DFT results

## beta-NaGaO2, (100) face
r2SCAN+rVV10 results
VBM depth below vacuum: 5.17 eV

## orthorhombic Be2GaPN4 (Pmn2_1, #31), (010) face
r2SCAN results
VBM depth below vacuum: 6.34 eV

## Sr6BeTh6F30 (R-3), (02-21) surface
r2SCAN+rVV10 results
VBM depth below vacuum: 3.63 eV

## tetragonal KTl4In5Se10 (potassium thallium indium selenide) (I4/mcm, #140), (100) face
r2SCAN+rVV10 results
VBM depth below vacuum: 5.84 eV

## orthorhombic Rb2CdSn2S4 (rubidium cadmium tin sulfide) (Iba2, #45), (110) face
r2SCAN results
VBM depth below vacuum: 4.37 eV

## NbO2 (P21/c), (11-1) surface
r2SCAN results
VBM depth below vacuum: 3.81 eV

## orthorhombic Ti2VO5 (titanium vanadium oxide) (Cmcm, #63), (110) face
r2SCAN results
VBM depth below vacuum: 3.74 eV

## GaCrSiO5 (Pnnm), (110) surface
r2SCAN results
VBM depth below vacuum: 7.30 eV

## monoclinic Zn7MnV16O48 (zinc manganese vanadium oxide) (C2/m, #12), (001) face
r2SCAN results
VBM depth below vacuum: 6.13 eV

## orthorhombic HfO2 (hafnium oxide) (Pbcn, #60), (111) face
r2SCAN results
VBM depth below vacuum: 7.00 eV

## hexagonal La2O3 (P-3m1, #164), (0001) face
r2SCAN+rVV10 results
VBM depth below vacuum: 5.73 eV

## orthorhombic TlAgCdTe2 (thallium silver cadmium telluride) (Pnma, #62), (001) face
r2SCAN+rVV10 results
VBM depth below vacuum: 5.25 eV

## trigonal RbNb3Mo2O14 (rubidium niobium molybdenum oxide) (P-3m1, #164), (0001) face
r2SCAN results
VBM depth below vacuum: 6.49 eV

## monoclinic LuHf2(CN2)N3 (C2/m, #12), (001) face
r2SCAN results
VBM depth below vacuum: 6.84 eV

## triclinic PdMo13S26 (palladium molybdenum sulfide) (P-1, #2), (0001) face
r2SCAN+rVV10 results
VBM depth below vacuum: 5.42 eV

## orthorhombic Sr3BeO4 (strontium beryllium oxide) (Pnma, #62), (001) face
r2SCAN+rVV10 results
VBM depth below vacuum: 4.52 eV